Calculated properties

- HgGa4P4S [R3m]: DFT (PBEsol) electron effective mass 0.10 electron masses
- monoclinic Mg2Zn2Se3Te [Pm]: PET-OMAD-S (machine-learned potential) formation energy -0.9 eV per atom
- SrAg2S2 [I41/amd]: LAK calculated band gap 2.7 eV
- trigonal In4P2NSb [P3m1]: optB88-vdW formation energy 0.0 eV per atom